Calculated properties

Task: estimate the r2SCAN result for Cs3LaI6 [P42/m, #84].
Answer: E_form -1.82 eV atom⁻¹

Q: What does PBEsol give for HfRhSi [Pnma, #62]?
A: The E_form is -1.12 eV atom⁻¹.

Q: What does r2SCAN give for Co4InGe6 [I-42m, #121]?
A: The E_form is -0.02 eV atom⁻¹.

Task: estimate the r²SCAN+U+rVV10 result for Ni2Mn3O8 [C2/m, #12].
Answer: E_form -1.66 eV atom⁻¹

Task: estimate the r²SCAN+rVV10 result for Ba2Zr6BCl17 [I4/m, #87].
Answer: E_form -2.32 eV atom⁻¹

Q: What does HSE06 give for Cd2Si2As3P [C2, #5]?
A: The E_form is -0.21 eV atom⁻¹.

Q: What does r2SCAN give for Zr16O31 [P1, #1] (without spin polarization)?
A: The E_form is -3.68 eV atom⁻¹.

Q: What does r²SCAN+rVV10 give for Ba2MgTe3 [Pnma, #62]?
A: The E_form is -1.76 eV atom⁻¹.